Calculated properties

| compound | symmetry | theory | result |
|---|---|---|---|
| monoclinic Ti2HfVO8 | Pm | GGA-PBE | average nearest-neighbor distance around V (CN = 5) 1.878 angstrom; average nearest-neighbor distance around Hf (CN = 5) 2.018 angstrom |
| monoclinic MgVAsO6 | Cm | GGA-PBEsol | average nearest-neighbor distance around V (CN = 5) 1.822 angstrom; average nearest-neighbor distance around As (CN = 5) 1.796 angstrom |
| Ti3VO8 | Cm | GGA-PBE | average nearest-neighbor distance around V (CN = 5) 1.920 angstrom; average nearest-neighbor distance around Ti (CN = 5) 1.933 angstrom |